DFT results

formula	case	theory	remark	result
an O vacancy near the interface of amorphous SiO2 on β-Ga2O3(010)	5.3 Å into the β-Ga2O3 from interface 1, at a site bonded to 3 Ga	HISS	one site in one model; a metastable level in HSE06; the same calculation in HSE06 missed its lab check	transition level above valence band of β-Ga2O3 (+2/+1) 3.97 eV; transition level above valence band of β-Ga2O3 (+1/0) 3.22 eV
interstitial O near the β-Ga2O3(-201)/a-Al2O3 interface	0.7 Å into the β-Ga2O3 from interface 1, bonded to 3 Ga at charge +1, bonded to 3 Ga at charge -2	r2SCAN meta-GGA	one site in one model; a metastable level in HSE06; not converged with the cell's size; its depth differs with its charge; the same calculation in HSE06 missed its lab check	transition level above valence band of β-Ga2O3 (-1/-2) 1.97 eV